According to HSE06, BSiGeAs (space group P-4) (superlattice period 2 + 2) has a mass density of 4.570 g/cm³, a mean distance to the closest neighbouring atom of 2.141 angstrom, an a-axis lattice constant of 5.157 angstrom, a lattice parameter c of 10.19 angstrom, an average distance from Si to its 2 nearest neighbors of 2.033 angstrom and an average distance from Ge to its 2 nearest neighbors of 2.081 angstrom.